Calculated properties

Q³ α-cristobalite SiO2(101) surface (4.9 SiOH nm⁻²), gain peak (mostly the O-H stretch of weakly hydrogen-bonded OH bonded to Si; the 3rd highest in wavenumber of 4 such) in the infrared difference spectrum (after less before, reacting groups only, field normal to the surface, 20 cm-1 line width) of the step O-H* + MoOCl4 → O-MoOCl3* + HCl, in-plane cell area of 1.6 nm² | r2SCAN+rVV10 (remark: not checked against measurements; the product may have lower forms) | gain in integrated IR intensity per cell, taken as that of one line of matching height 16 km/mol
otherwise hydrogen-terminated Si(110) surface, gain peak (mostly the Si-H stretch of SiH bonded to three Si) in the infrared difference spectrum (after less before, reacting groups only, field normal to the surface, 20 cm-1 line width) of the step SiH2Cl2(g) → SiH2Cl* + Cl* (at two bonded surface atoms (bare Ge and bare Ge)), in-plane cell area of 1.3 nm² | r2SCAN+rVV10 (remark: not checked against measurements; this method's intensities are noisy on Si and Ge, and weak ones by twofold or more; the product may have lower forms) | gain in integrated IR intensity per cell, taken as that of one line of matching height 11 km/mol